PBEsol gives a free-standing 2D crystal of ordered MnSe0.75Te0.25 (+0.75% uniaxial strain along the shortest lattice vector) a lattice parameter a of 3.658 angstrom, a b-axis length of 6.952 angstrom, a mean nearest-neighbour (NN) spacing of 2.362 angstrom, a height difference Δz between the highest and lowest atoms of 3.322 angstrom, a shortest Se–X distance (X in the first shell) of 2.333 angstrom and a largest Se–ligand distance in the first coordination shell of 2.368 angstrom.

PBE predicts that Ga3PAsSb (Imm2) has a lattice parameter a of 4.117 angstrom, a b-axis length of 4.118 angstrom, a cell parameter along the c axis of 17.49 angstrom, a D_calc of 4.892 g/cm3 and a mean nearest-neighbour (NN) spacing of 2.494 angstrom.

PBE gives Li2TaPO6 (P4/m) a lattice parameter a of 5.023 angstrom, a cell parameter along the c axis of 3.848 angstrom, a D_calc of 5.503 g/cm3, a mean nearest-neighbour (NN) spacing of 1.887 angstrom, a shortest Li–X distance (X in the first shell) of 2.361 angstrom and a largest Li–ligand distance in the first coordination shell of 2.512 angstrom.

rev-vdW-DF2 predicts that PbZnO2 (P4mm) (uniaxial strain ε = +2.4% along [110]) has a lattice parameter a of 4.052 angstrom, a cell parameter along the c axis of 3.994 angstrom, a D_calc of 7.716 g/cm3, a mean nearest-neighbour (NN) spacing of 2.134 angstrom, a shortest O–X distance (X in the first shell) of 2.049 angstrom and a largest O–ligand distance in the first coordination shell of 2.049 angstrom.

PBEsol predicts that Fe2Al (Cmmm) has a lattice parameter a of 4.021 angstrom, a b-axis length of 6.989 angstrom, a cell parameter along the c axis of 2.518 angstrom, a D_calc of 6.509 g/cm3 and a mean nearest-neighbour (NN) spacing of 2.386 angstrom.

r2SCAN predicts that Zr2NbWC4 (C2/m) (uniaxial strain ε = -2.4% along [100]) has a lattice parameter a of 10.47 angstrom, a b-axis length of 3.234 angstrom, a cell parameter along the c axis of 5.583 angstrom, a D_calc of 9.046 g/cm3, a mean nearest-neighbour (NN) spacing of 2.236 angstrom and a shortest Zr–X distance (X in the first shell) of 2.304 angstrom.

PBE gives Mo3RuNi2Si3 (P3m1) (-0.5% isotropic strain within the (0001) plane) a lattice parameter a of 3.935 angstrom, a cell parameter along the c axis of 10.15 angstrom, a D_calc of 7.205 g/cm3, a mean nearest-neighbour (NN) spacing of 2.398 angstrom, a shortest Ru–X distance (X in the first shell) of 2.424 angstrom and a largest Ru–ligand distance in the first coordination shell of 2.576 angstrom.

r2SCAN predicts that Nb3Mo3PtAl (R3) has a lattice parameter a of 7.184 angstrom, a cell parameter along the c axis of 8.743 angstrom, a D_calc of 10.05 g/cm3 and a mean nearest-neighbour (NN) spacing of 2.587 angstrom.